First-principles data

K2GaH5 (P4/mmm)
functional: PBEsol
elastic modulus C13: 11.91 GPa
elastic modulus C33: 69.92 GPa
elastic modulus C44: 16.27 GPa
ν (Hill average): 0.214
polycrystalline P-wave velocity: 4.447 km s⁻¹
transverse wave speed cT in a polycrystalline solid: 2.682 km s⁻¹